Crystal; Space group; Case; Method; Remark; Formation energy [eV]
ordered Ta0.5Nb0.5Al3; No. 12; neutral Al vacancy defect (Vac_Al) (next to 8 Al, 2 Nb and 2 Ta), 24-atom supercell, referenced to the pure elements; AM05; doubtful: it includes the strain energy of another functional's geometry; 2.47
HfZrS2Se2; P-3m1; neutral S vacancy, 24-atom cell, from the pure elements; r²SCAN+D3(BJ); -; 4.28
ordered Si0.5Ge0.25Sn0.25; No. 25; neutral Ge self-interstitial (Ge_i), 32-atom supercell, referenced to the pure elements; r²SCAN; doubtful: it includes the strain energy of another functional's geometry; 3.57
Ga3B2As5; No. 8; neutral B-on-As antisite (B_As) (site 4 of 5), 30-atom supercell, referenced to the pure elements; LDA; doubtful: it includes the strain energy of another functional's geometry; 3.37
Ba3HfSn2O9; No. 123; neutral O vacancy defect (Vac_O) (site 4 of 4), 30-atom supercell, referenced to the pure elements; r²SCAN; -; 4.74
Ta2Nb2C3; No. 160; neutral C vacancy defect (Vac_C) (site 3 of 3), 28-atom supercell, referenced to the pure elements; GGA-PBE; -; 0.75
PbB2SnO6; No. 148; neutral Pb-on-Sn antisite (Pb_Sn), 40-atom supercell, referenced to the pure elements; optB86b-vdW; doubtful: it includes the strain energy of another functional's geometry; 2.84
AlScInN3; P3m1; neutral H interstitial, 24-atom cell, from the pure elements; AM05; doubtful: it includes the strain energy of another functional's geometry; 1.91
rhombohedral bismuth iron oxide; No. 161; neutral O self-interstitial (O_i), 30-atom supercell, referenced to the pure elements; GGA-PBE; -; 1.35
Cs4PBr; No. 166; neutral Cs vacancy defect (Vac_Cs) (next to 1 Br, 6 Cs and 3 P), 24-atom supercell, referenced to the pure elements; LDA; doubtful: it includes the strain energy of another functional's geometry; 1.38
PbSi5C6; No. 156; neutral Cu interstitial (Cu_i), 36-atom supercell, referenced to the pure elements; GGA-PBEsol; -; 4.39
TiSnSSe3; No. 156; neutral Se-on-S antisite (Se_S), 24-atom supercell, referenced to the pure elements; PBE+D3(BJ); -; 0.38
In2GaN3; P3m1; neutral N vacancy (site 2 of 6), 36-atom cell, from the pure elements; GGA-PBE; doubtful: it includes the strain energy of another functional's geometry; 0.94
ScAlN2; Pmmm; neutral Sc vacancy, under +1.6% of biaxial strain in the (100) plane ({110} on the underlying cubic axes), 64-atom cell, from the pure elements; SevenNet-0 (machine-learned potential); -; 6.29
HfTiSe2Te2; P3m1; neutral Ti-on-Te antisite (next to 3 Ti), 24-atom cell, from the pure elements; SevenNet-0 (machine-learned potential); doubtful: it includes the strain energy of another functional's geometry; 2.07
LiFeP; No. 129; neutral Li vacancy defect (Vac_Li), 24-atom supercell, referenced to the pure elements; r²SCAN; doubtful: it includes the strain energy of another functional's geometry; 1.67